Crystal & Symmetry & Case & Functional & Position of the first maximum of dμ/dE in the HCH Si K-edge XAS [eV] & Si K-edge first peak position (half core hole) [eV] & Absorption cross section at the first peak of the Si K edge (half core hole) [Mb] & E$_{peak}$ of the most intense Si K-edge NEXAFS feature (0.5 core hole) [eV] \\
\hline
Si2ON2 & Cmc21 & element: Si, hole: half & r²SCAN, with half a hole & 1845.7 & 1846.3 & 0.431 & 1846.3 \\